## monoclinic Ni3Sn4(100)/monoclinic arsenic telluride (100) interface
r2SCAN+rVV10 with HSE06 band edges results
remark: this method failed a lab check: a barrier's change between two metals on one substrate
electron barrier: 0.18 eV
hole barrier: 0.48 eV

## L21 Co2FeSi(110)/monoclinic gallium(III) selenide (010) interface
r2SCAN+rVV10 with HSE06 band edges results
remark: this method failed a lab check: a barrier's change between two metals on one substrate
electron barrier: 0.52 eV
hole barrier: 1.54 eV

## YCu5 on GaN(10-10)
r2SCAN with HSE06 band edges results
remark: this method failed its lab check
electron barrier: 1.03 eV
hole barrier: 2.13 eV

## fluorine in an interstitial site at the 4H-SiC(000-1)/TiC(111) interface, 3.05×10¹⁴/cm²
r2SCAN results
remark: the cell has a built-in field; a lone dopant may differ; an idealized interface; this method failed its lab check on Si and Ge
electron barrier: 1.14 eV
hole barrier: 1.46 eV

## AuIn2 on diamond(110)
r2SCAN with HSE06 band edges results
remark: this method failed its lab check
electron barrier: 3.93 eV
hole barrier: 1.37 eV

## ZrIr3/In2AsP(110) interface
r2SCAN with HSE06 band edges results
remark: this method failed its lab check
electron barrier: -0.03 eV
hole barrier: 0.78 eV

## PdGa/zinc oxide (10-10) interface
r2SCAN with HSE06 band edges results
remark: this method failed its lab check
electron barrier: 0.19 eV
hole barrier: 2.31 eV

## a-Sc0.6Nb0.4O1.9/gallium nitride interface
r2SCAN with hybrid band edges results
remark: a learned potential made the glass; this method failed a lab check: barrier for electrons
electron barrier: 1.275 eV

## C-doped NiSi(101)/Si(111) interface (C on Si site), 1.95×10¹⁴/cm²
HSE06 results
remark: another sort of site lies lower; a lone dopant may differ; an idealized interface; the same calculation in r2SCAN failed its lab check
electron barrier: 0.78 eV
hole barrier: 0.38 eV

## Pm-3m MgAg(110) on I-42m Cu2HgGeS4(001)
r2SCAN+rVV10 with HSE06 band edges results
remark: this method failed a lab check: a barrier's change between two metals on one substrate
electron barrier: -0.05 eV
hole barrier: 1.13 eV

## Pmmn TaNi3(001) on P41212 SiO2(101)
r2SCAN+rVV10 with HSE06 band edges results
remark: this method failed a lab check: a barrier's change between two metals on one substrate
electron barrier: 2.88 eV
hole barrier: 4.67 eV

## amorphous Hf0.7Al0.3O1.35N0.34 on InP
r2SCAN with hybrid band edges results
remark: a learned potential made the glass; this method failed its lab check
electron barrier: 2.353 eV
hole barrier: 1.218 eV

## titanium nitride (001)/calcium oxide (001) interface
r2SCAN+rVV10 with HSE06 band edges results
electron barrier: 1.90 eV

## α-Ga(001)/cubic potassium hexachloropalladate(IV) (111) interface
r2SCAN+rVV10 with HSE06 band edges results
remark: this method failed a lab check: a barrier's change between two metals on one substrate
electron barrier: 0.33 eV
hole barrier: 1.80 eV

## hexagonal Nb2AlC(0001)/tetragonal copper zinc germanium selenide (101) interface
r2SCAN+rVV10 with HSE06 band edges results
remark: this method failed a lab check: a barrier's change between two metals on one substrate
electron barrier: -0.12 eV
hole barrier: 0.91 eV

## a-Zn0.9Ge0.1O1.1/gallium nitride interface
r2SCAN with hybrid band edges results
remark: a learned potential made the glass; this method failed a lab check: barrier for electrons
electron barrier: -0.249 eV

## a-PTaO5/4H-SiC interface
r2SCAN with hybrid band edges results
remark: a learned potential made the glass; this method failed a lab check: barrier for electrons
electron barrier: 1.472 eV

## erbium antimonide/4H-SiC(0001) interface
r2SCAN with HSE06 band edges results
remark: this method failed its lab check; 4f levels left out
electron barrier: 1.82 eV
hole barrier: 1.31 eV

## Cr3Ge/4H-SiC(0001) interface
r2SCAN with HSE06 band edges results
remark: this method failed its lab check
electron barrier: 1.05 eV
hole barrier: 2.08 eV

## tin/cadmium selenide (000-1) interface
r2SCAN with HSE06 band edges results
remark: this method failed a lab check: a barrier's change between two contacts on one III–V crystal; this method failed a lab check: a barrier's change between two nitrides or other such compounds on Si or Ge
electron barrier: -0.20 eV
hole barrier: 1.61 eV

## Pa-3 PdAs2(100) on P63mc AlN(10-10)
r2SCAN+rVV10 with HSE06 band edges results
remark: this method failed a lab check: a barrier's change between two metals on one substrate
electron barrier: 2.88 eV
hole barrier: 2.76 eV

## nickel monoaluminide/SiGe(001) interface
r2SCAN with HSE06 band edges results
remark: this method failed its lab check
electron barrier: 0.65 eV
hole barrier: 0.38 eV

## TiRu on Si(001)
r2SCAN with HSE06 band edges results
remark: this method failed its lab check
electron barrier: 0.46 eV
hole barrier: 0.66 eV

## cubic Co2MnSi(111)/hexagonal molybdenum ditelluride (0001) interface
r2SCAN+rVV10 with HSE06 band edges results
remark: this method failed a lab check: a barrier's change between two metals on one substrate
electron barrier: 0.37 eV
hole barrier: 0.83 eV

## Lu3Si5/zinc oxide (000-1) interface
r2SCAN with HSE06 band edges results
remark: this method failed its lab check
electron barrier: -0.61 eV
hole barrier: 3.11 eV

## cubic lanthanum monosulfide (100)/PbFCl-type lanthanum fluorosulfide (001) interface
r2SCAN+rVV10 with HSE06 band edges results
remark: this method failed a lab check: a barrier's change between two metals on one substrate
electron barrier: -0.18 eV
hole barrier: 2.53 eV

## a-Er0.5Sc0.5O0.91N0.39/gallium arsenide interface
r2SCAN with hybrid band edges results
remark: a learned potential made the glass; this method failed its lab check; 4f levels left out
electron barrier: 1.32 eV
hole barrier: 1.184 eV

## osmium dioxide/silicon(001) interface
r2SCAN with HSE06 band edges results
remark: this method failed its lab check
electron barrier: 0.49 eV
hole barrier: 0.62 eV

## tetragonal Pt3Ge(101)/orthorhombic Ca3VN3(010) interface
r2SCAN+rVV10 with HSE06 band edges results
remark: this method failed a lab check: a barrier's change between two metals on one substrate
electron barrier: 1.22 eV
hole barrier: 0.68 eV

## MgPd/gallium antimonide (001) interface
r2SCAN with HSE06 band edges results
remark: this method failed its lab check
electron barrier: 0.27 eV
hole barrier: 0.26 eV

## dizirconium silicide/silicon(110) interface, with interfacial In
r2SCAN with HSE06 band edges results
remark: this method failed its lab check
electron barrier: 0.40 eV
hole barrier: 0.72 eV

## pyrite-type palladium diarsenide (110)/orthorhombic silver sulfate (011) interface
r2SCAN+rVV10 with HSE06 band edges results
remark: this method failed a lab check: a barrier's change between two metals on one substrate
electron barrier: 1.48 eV
hole barrier: 1.68 eV